DFT results

gaseous Fe(guan)2, guan: N,N'-diisopropyl-2-dimethylamidoguanidinato | ωB97M-V//PBE0-D3(BJ) | ET − EQ 24.3 kJ mol⁻¹
CH2CHN/NiAl(110) with mixed Al/Ni termination | optB88-vdW//rev-vdW-DF2 (remark: the same calculation in rev-vdW-DF2 missed its lab check) | ΔEf (vs. CH4(g), NH3(g), H2(g)) 2.18 eV
clean Ru(0001), reaction Ru(dmbd)(CO)3 → Ru(dmbd)(CO)2* + CO* (Ru(dmbd)(CO)3 = tricarbonyl(2,3-dimethylbutadiene)ruthenium) at a full inhibitor layer of ethanol (bound by EtOH → C2H5O* + ½ H2; 5.7 per nm²), less one molecule per cell,, lateral cell area 1.57 nm², under 10 Pa of gas | transition-state theory on optB88-vdW//r2SCAN+rVV10 (remark: not checked against measurements; from a constrained structure, not a true saddle; the inhibitors move aside, over an unknown barrier; the rate leaves out the wait in a deeper state, so may be far too fast; the top may be a constrained point on the way into the layer; with estimated vibrations) | log10 of the net turnover frequency in s⁻¹ at 150 °C, neglecting competing reactions -17.8 | log10 of the net turnover frequency in s⁻¹ at 250 °C, neglecting competing reactions -14.9 | log10 of the net turnover frequency in s⁻¹ at 350 °C, neglecting competing reactions -12.8
unimolecular decomposition IrBr(CO)3⁻ → Br⁻ + Ir(CO)3 in vacuum | ωB97M-V//ωB97X-D3(BJ) (remark: not checked against measurements) | ΔE_diss(0 K) 1.84 eV
W(C2H5)F3(a) → WF3(a) + C2H5(a) on the tungsten (110) surface | harmonic transition-state theory on optB88-vdW//rev-vdW-DF2 (remark: the same calculation in rev-vdW-DF2 missed its lab check on barriers) | log10(k1/s⁻¹), forward step, T = 200 °C 7.6 | log10(k1/s⁻¹), forward step, T = 300 °C 8.6 | log10(k1/s⁻¹), forward step, T = 400 °C 9.3 | log10 of the reverse rate constant in s⁻¹ at 300 °C, per site at unit coverages 5.3
amorphous SiO2, one HF molecule, at one cell's lowest site, centred 2.78 Å from the nearest atom of the undisturbed glass, closest contact H to O 1.78 Å | r2SCAN on r2SCAN+rVV10 geometries (remark: not checked against measurements; a learned potential made the glass) | insertion energy (from the gas phase, negative when bound) -0.39 eV
TaSi2 (P6222), randomly placed Si vacancies, 3.2 per 100 lattice sites, or 5% of the Si sites | PBEsol | typical nearest-neighbour Ta–Ta separation 3.20 angstrom | typical shortest Ta–Si distance for each Ta atom 2.59 angstrom | typical nearest-neighbour Si–Si separation 2.55 angstrom
the aqueous equilibrium [Pt(H2O)4]²⁺ + C2H3O2⁻ ⇌ [Pt(C2H3O2)(H2O)3]⁺ + H2O, ligand, in any protonation state: acetate | DLPNO-CCSD(T)/CBS//B3LYP-D4 plus ωB97M-V/SMD solvation with no outer waters (remark: the same calculation in ωB97M-V/SMD missed its lab check; the method's mean absolute error on like measurements is 9.5 log units) | log10 of the complex formation constant at 25 °C 16.5
the aqueous half-reaction [Fe(NH3)3(H2O)3]³⁺ + e⁻ ⇌ [Fe(NH3)3(H2O)3]²⁺ | LC-ωPBE-D3(BJ)/SMD//B3LYP-D4 with no outer waters and a literature proton hydration energy (remark: the same calculation in ωB97M-V/SMD missed its lab check; the method's mean absolute error on like measurements is 0.44 V) | E°_red (vs. SHE) 1.44 V
gas-phase reaction In(NMe2)3 → InH(NMe2)2 + MeN=CH2 | ωB97M-V//PBE0-D3(BJ) (remark: not checked against measurements) | reaction enthalpy at 298 K 78.2 kJ mol⁻¹ | reaction free energy at 298 K and 1 bar 27 kJ mol⁻¹ | reaction free energy at 500 K and 1 bar -11 kJ mol⁻¹ | reaction free energy at 700 K and 1 bar -49 kJ mol⁻¹
electron attachment to an isolated ZrF2(OH) molecule with dissociation into neutral ZrF2 and the OH⁻ anion | PBE0-D3(BJ)//ωB97X-D3(BJ) (remark: not checked against measurements; a ground state's spin is unsure) | minimum energy thermochemically required for the reaction at 0 K 4.02 eV
Mo3Si (Pm-3n), Mo-Si divacancy | r2SCAN (remark: not checked against measurements) | pairing energy for Si vacancy and Mo vacancy (positive if bound) -0.14 eV
reaction MoF6* + H* → MoF5* + HF* on Si-terminated tetragonal MoSi2(112) | harmonic transition-state theory on rev-vdW-DF2 (remark: this method missed its lab check on barriers; a much lower path may exist; only an estimate, as no saddle converged; further bonds break past the saddle) | base-10 logarithm of the per-site forward rate constant in s⁻¹ at 200 °C and unit coverages -10.7 | base-10 logarithm of the per-site forward rate constant in s⁻¹ at 300 °C and unit coverages -6.4 | base-10 logarithm of the per-site forward rate constant in s⁻¹ at 400 °C and unit coverages -3.4 | log10 of the reverse rate constant in s⁻¹ at 300 °C, per site at unit coverages 0.3
elementary step Al(N(CH3)2)3* + RhCl(PF3)2* → Al(N(CH3)2)3Cl* + Rh(PF3)2* on RhAl(110) with mixed Al/Rh termination | rev-vdW-DF2 (remark: this method puts whole depositions too far uphill) | reaction energy E_rxn, non-interacting separate adsorbates -0.65 eV
amorphous Ta2O5 with 4.7×10¹⁴ OH/cm², inhibitor layer of pyridine (bound by pyridine → pyridine*), 1.27 nm² of surface per supercell | optB88-vdW//r2SCAN+rVV10 (remark: r2SCAN+rVV10 missed its lab check on layers' densities and losses; one more molecule would fit; one patch of a glass that a learned potential made; the slab has a lower form) | number of molecules per unit area at saturation (until sites run out or further molecules gain over 0.5 eV less than the first) 1.6 molecules per nm²
gaseous IrMe(CO)2, name: dicarbonyl(methyl)iridium | binary-encounter-Bethe (BEB) theory on Hartree-Fock orbitals with an ωB97M-V threshold (remark: not checked against measurements; Hartree-Fock's electronic state may differ from DFT's) | 10 eV total electron ionisation (EI) cross-section 0.212 Å² | 12 eV total electron ionisation (EI) cross-section 0.801 Å² | 15 eV total electron ionisation (EI) cross-section 2.17 Å² | 20 eV total electron ionisation (EI) cross-section 4.73 Å² | 30 eV total electron ionisation (EI) cross-section 9.05 Å² | 50 eV total electron ionisation (EI) cross-section 12.8 Å²
BiBa2Sb2 (Immm, orthorhombic), r2SCAN-relaxed structure, a < b < c | r2SCAN + SOC + Boltzmann transport with a constant mean free path (remark: the same calculation in r2SCAN missed its lab check; without dispersion, so weakly bound layers or chains may lie too far apart; a component's sign depends on the scattering that is assumed; so anisotropic that a polycrystal's value can lie far from the mean) | ordinary RH (B ∥ a, B → 0, 295 K) -17.8 ×10⁻¹⁰ m³/C | ordinary Hall coefficient for B ∥ b and ωcτ ≪ 1 at 295 K (RH < 0 for electrons) -9.70 ×10⁻¹⁰ m³/C | ordinary Hall resistivity per unit field ρH/B at 295 K for weak B along c (negative for electron-like conduction) 7.63 ×10⁻¹⁰ m³/C | directional mean of the ordinary Hall coefficient for ωcτ ≪ 1 at 295 K (RH < 0 for electrons) -6.64 ×10⁻¹⁰ m³/C
cobalt–krypton neutral-atom pair in isolation, lowest electronic state found, relative to the separated-atom limit | scalar-relativistic CCSD(T) (remark: not checked against measurements) | interatomic potential at 1.4 Å 18.88 eV | interatomic potential at 1.6 Å 8.117 eV | interatomic potential at 2 Å 2.007 eV | interatomic potential at 2.4 Å 0.778 eV | interatomic potential at 2.6 Å 0.626 eV | interatomic potential at 2.8 Å 0.405 eV
gaseous SiEtCl2, name: dichloro(ethyl)silicon | ωB97M-V//ωB97X-D3(BJ) (remark: not checked against measurements) | first vertical ionization energy 8.18 eV | adiabatic ionisation energy 7.03 eV | vertical first electron affinity 1.35 eV | vertical detachment energy of the anion 2.95 eV
otherwise H-covered Si(110), reaction SiH3CH3(g) → SiH2CH3* + H* (dissociative adsorption) at two bonded surface atoms (bare Si and bare Si), 1.25 nm² cell | transition-state theory on rev-vdW-DF2//r2SCAN+rVV10 (remark: r2SCAN+rVV10 missed its lab check on barriers) | log10(k/s⁻¹) from the adsorbed state at 800 °C 10.3 | log10(k/s⁻¹) from the adsorbed state at 1000 °C 10.6
wurtzite Al0.67Sc0.33N(0001) capacitor with short-circuited Al(111) electrodes, 8 cation planes thick, ordered alloy with zigzag chains of the rarer cation, fcc Al strained to fit the film, abrupt single-domain model, with 1/3 H added for each outermost cation at its top interface, polarized away from the top interface, planes counted from the interface that the polarization points away from | r2SCAN+rVV10 (remark: not checked against measurements; an electrode reconstructed) | DOS(EF) of cation plane 1 0.034 per eV per cation | DOS(EF) of cation plane 2 0.0036 per eV per cation | DOS(EF) of cation plane 3 0.00057 per eV per cation | DOS(EF) of cation plane 4 9.7e-05 per eV per cation | DOS(EF) of cation plane 5 0.00024 per eV per cation | DOS(EF) of cation plane 6 0.00078 per eV per cation
gaseous Fe(C4H6)(CO)2, name: (butadiene)dicarbonyliron | ωB97X-D3(BJ) (remark: a ground state's spin is unsure) | net atomic charge of iron in the Hirshfeld scheme 0.07 e | Hirshfeld charge on the butadiene ligand -0.09 e | minimum Hirshfeld charge on a single CO ligand 0.00 e | most positive Hirshfeld fragment charge of any coordinated CO 0.01 e | Hirshfeld ρs(Fe) 2.02 | Hirshfeld spin population on the butadiene ligand -0.11
(01-12)-oriented InF3 surface, ligand transfer F* + SiCl2(CH3)2 → Cl* + SiFCl(CH3)2, which hands Cl to a top In atom (originally bonded to 6 F), periodic surface cell, 1.17 nm² in area | transition-state theory on HSE06-D3(BJ)//r2SCAN+rVV10 (remark: r2SCAN+rVV10 missed its lab check on barriers) | log10(k/s⁻¹) from the adsorbed state at 150 °C 10.0 | log10(k/s⁻¹) from the adsorbed state at 250 °C 10.5 | log10(k/s⁻¹) from the adsorbed state at 350 °C 10.8
gas-phase reaction GaMe2(OEt) → GaHMe2 + MeCHO | PBE0-D3(BJ) (remark: not checked against measurements) | reaction enthalpy at 298 K 135.8 kJ mol⁻¹ | entropy change of the reaction at 298 K and 1 bar 163 J/(mol K)
OH-terminated disordered RuO2 layer on Ru(0001) at 3.8 OH/nm², modelling native ruthenium oxide, reaction O-[C4H12NSi]* + MoCl5 → O-MoCl4* + [C4H12NSi]Cl* at a full inhibitor layer of bis(dimethylamino)dimethylsilane (bound by SiMe2(NMe2)2 + H* → SiC4H12N* + C2H7N; 1.9 per nm²), less one molecule per cell,, 1.57 nm² of surface per supercell | optB88-vdW//r2SCAN+rVV10 (remark: not checked against measurements; a lower path may exist; from a constrained structure, not a true saddle; its electronic state is in doubt; one patch of a glass that a learned potential made) | transition-state energy relative to the separated reactants 2.18 eV | activation energy Ea referenced to the adsorbed state 5.16 eV
rutile TiO2/SnO2 (110) superlattice, 3 and 1 cation planes in turn, stress-free, space group P1, the ideal rutile cell's axes a ≤ b | PBEsol (remark: not checked against measurements; the rutile cell can't hold a distortion that may lower it; the cell is polar, so this may be a frozen ferroelectric's response; undoped rutile TiO2 comes out much too soft) | P_ionic from formal oxidation states 7.2 μC/cm²
molybdenum–osmium neutral-atom pair in isolation, Φ = V/VC, with VC the bare-nucleus Coulomb repulsion, lowest electronic state found | scalar-relativistic r2SCAN (remark: not checked against measurements; lacks spin-orbit coupling, which matters here) | screening function χ at an internuclear separation of 1.1 Å 0.00323 | screening function χ at an internuclear separation of 1.2 Å 0.00209 | screening function χ at an internuclear separation of 1.3 Å 0.00130 | screening function χ at an internuclear separation of 1.4 Å 0.000764 | screening function χ at an internuclear separation of 1.5 Å 0.000405 | screening function χ at an internuclear separation of 1.6 Å 0.000170
amorphous HfO2 with 6.7 OH per nm², surface O atom (bonded to Hf, and to Si of the adsorbate; accepting an H bond from O; 0.1 Å above the adsorbate-free surface's top heavy atom) beside reacted Si(nPr)Cl3 (split into C3H7Cl2Si (on O) and Cl (on Hf)), coverage 0.84 per nm² | r2SCAN+rVV10 (remark: one small patch, and a learned potential made the glass; other products may be lower) | O-Hf bond distance 2.14 angstrom | length of the O-Si bond to the adsorbed species 1.61 angstrom | H···acceptor distance of the hydrogen bond accepted from O 1.50 angstrom
InGaZnO4 (amorphous, low density, 4.75 g/cm³), O atom (bonded to 2 In and 1 Zn at 1.90 to 2.14 Å), pristine structure from quench run 1 | r2SCAN (remark: such values missed their lab check; a learned potential made the glass) | ¹⁷O quadrupole coupling C_Q (eQV_zz/h) 4.88 MHz | quadrupolar asymmetry parameter ηQ 0.16
copper–indium neutral-atom pair in isolation, collision: head-on, energy: CM frame, electronic state: lowest found | scalar-relativistic Hartree-Fock (remark: not checked against measurements) | closest-approach distance at 1 eV 2.124 angstrom | closest-approach distance at 3 eV 1.910 angstrom | closest-approach distance at 10 eV 1.630 angstrom | closest-approach distance at 30 eV 1.376 angstrom | closest-approach distance at 100 eV 1.108 angstrom | closest-approach distance at 300 eV 0.863 angstrom
atomic I adsorbed on Sc/Si-terminated ScSi(010) (axes c < a < b) | rev-vdW-DF2 (remark: the program warned about an electronic state) | ΔE_ZPE,ads 0.01 eV | Bader net charge Q_ads -0.71 e | ΔWF on adsorption, 1.16 nm² per adsorbate 0.64 eV | top harmonic vibrational frequency of the adsorbed species 96 cm⁻¹
CuAl (C2/m), randomly placed Al vacancies, 6.0 per 100 lattice sites, or 12% of the Al sites, atoms at rest, averaged over directions | PBEsol + Kubo-Greenwood (remark: not checked against measurements) | ρ_res 39.8 μΩ·cm | residual electrical resistivity normalized by defect concentration 6.6 μΩ cm per % of sites